At the BEEF-vdW level, a monoclinic Sc5SiS5(100) slab (C2/m) (thickness t = 11.0 Å) (remark: doubtful: it includes the strain energy of another functional's geometry) shows a surface energy of 1.43 J/m2.
According to PET-OMat-S (machine-learned potential), the (111) surface of NbW (Fd-3m) (11.1 Å film) has a surface energy of 2.68 J/m2.
According to r2SCAN+SOC, a tetragonal SnAg8(001) slab (I4/mmm) (thickness t = 6.1 Å) (remark: doubtful: it includes the strain energy of another functional's geometry) has a surface energy of 0.93 J/m2.
According to GGA-PBEsol, a monoclinic La6GeSe5(010) slab (C2/m) (thickness t = 19.3 Å) has a surface energy of 0.90 J/m2.
At the LDA level, a tetragonal Ti2Ge(101) slab (I4/mcm) (thickness t = 15.6 Å) (remark: doubtful: it includes the strain energy of another functional's geometry) shows a surface energy of 2.19 J/m2.
According to LDA, the (101) surface of Ta4Mo (I4/mmm) (9.5 Å film) (remark: doubtful: it includes the strain energy of another functional's geometry) has a surface energy of 3.39 J/m2.
At the r²SCAN level, a monoclinic copper tungstate(001) slab (P21/c) (thickness t = 10.5 Å) (remark: not the ground state; doubtful: two programs disagree under PBEsol) shows a surface energy of 0.52 J/m2.
According to r²SCAN, a hexagonal CuBa2LiP2(11-20) slab (P-6m2) (thickness t = 10.7 Å) has a surface energy of 0.75 J/m2.
At the r²SCAN level, the (110) surface of Hf3TaNi2 (Fmm2) (4.4 Å film) shows a surface energy of 2.17 J/m2.
According to HSE, an orthorhombic In3Mg2Ca3(100) slab (Immm) (thickness t = 11.7 Å) (remark: doubtful: it includes the strain energy of another functional's geometry) has a surface energy of 0.91 J/m2.
According to GGA-PBEsol, a tetragonal ScGdGe(100) slab (I4/mmm) (thickness t = 4.2 Å) has a surface energy of 1.24 J/m2.
According to r²SCAN, the (001) surface of TaNiGe (Pnma) (7.1 Å film) has a surface energy of 2.55 J/m2.
At the AM05 level, a tetragonal SnCd3Se4(100) slab (I-42m) (thickness t = 12.5 Å) (remark: doubtful: it includes the strain energy of another functional's geometry) shows a surface energy of 0.57 J/m2.
According to PET-OMat-S (machine-learned potential), a tetragonal Os2YSi2(100) slab (I4/mmm) (thickness t = 6.2 Å) has a surface energy of 2.34 J/m2.
According to GGA-PBEsol, an orthorhombic LiHTe(110) slab (Pmc21) (thickness t = 11.2 Å) has a surface energy of 0.16 J/m2.
According to GGA-PBEsol, the (110) surface of MgY2Ag (P4/mmm) (10.4 Å film) has a surface energy of 1.09 J/m2.